First-principles data

amorphous Si3N4 with 4.3 NH2 and 4.3 NH per nm², reaction [C5HF6O2]* + HfCl4 → Cl* + [C5HF6O2]HfCl3 at a full inhibitor layer of hexafluoroacetylacetone (enol) (bound by Hhfac + NH2* → C5HO2F6* + NH3; 1.7 per nm²), 1.16 nm² cell by r2SCAN+rVV10 (remark: one patch of a glass that a learned potential made; the slab has a lower form) => reacting Hf-O distance at the transition state 2.63 Å, reacting Cl-Si distance at the transition state 3.70 Å, reacting Hf-Cl distance at the transition state 2.37 Å, reacting O-Si distance at the transition state 2.69 Å
amorphous HfO2 with 6.7 OH per 100 Å² of surface, reaction [C5H7O2]* + Hf(MeCp)2Me(OMe) → Me* + [C5H7O2]Hf(MeCp)2(OMe)* (Hf(MeCp)2Me(OMe) = methoxo(methyl)bis(methylcyclopentadienyl)hafnium) at a full inhibitor layer of acetylacetone (enol) (bound by Hacac + OH* → C5H7O2* + H2O; 3.3 per nm²), less one molecule per cell,, 1.19 nm² cell by r2SCAN+rVV10 (remark: one patch of a glass that a learned potential made) => shorter reacting Hf-O distance at the transition state 2.14 Å, TS Hf···O distance, longer reacting contact 3.95 Å, shorter reacting C-Hf distance at the transition state 2.54 Å, TS C···Hf distance, longer reacting contact 2.66 Å
W (110), bare, reaction [CHO2]* + HfCp(NMe2)3 → NMe2* + [CHO2]Hf(C5H5)(NMe2)2* (HfCp(NMe2)3 = (cyclopentadienyl)tris(dimethylamido)hafnium) at a full inhibitor layer of HCOOH (bound by HCOOH → CHO2* + ½ H2; 7.4 per nm²), less one molecule per cell,, 1.48 nm² cell by r2SCAN+rVV10 (remark: an unconfirmed saddle) => reacting Hf-O distance at the transition state 2.15 Å, reacting Hf-N distance at the transition state 2.69 Å, reacting N-W distance at the transition state 2.84 Å
Ru (0001), bare, reaction [C2H3O2]* + HfCpCl3 → Cl* + [C2H3O2]Hf(C5H5)Cl2* (HfCpCl3 = trichloro(cyclopentadienyl)hafnium) at a full inhibitor layer of acetic acid (bound by AcOH → C2H3O2* + ½ H2; 7.6 per nm²), 1.57 nm² cell by r2SCAN+rVV10 => reacting Hf-O distance at the transition state 2.00 Å, reacting Hf-Cl distance at the transition state 3.12 Å, reacting Cl-Ru distance at the transition state 3.80 Å
Cu (111), bare, reaction [C2F3O2]* + HfCl4 → Cl* + [C2F3O2]HfCl3* at a full inhibitor layer of CF3COOH (bound by CF3COOH → C2O2F3* + ½ H2; 6.1 per nm²), less one molecule per cell,, 1.48 nm² cell by r2SCAN+rVV10 => reacting Hf-O distance at the transition state 2.10 Å, reacting Hf-Cl distance at the transition state 3.15 Å, reacting Cl-Cu distance at the transition state 2.70 Å